DFT results

We ran rev-vdW-DF2 on the B2 RhY(110) surface (4.8 Å thick) and found that its work function φ is 3.56 eV.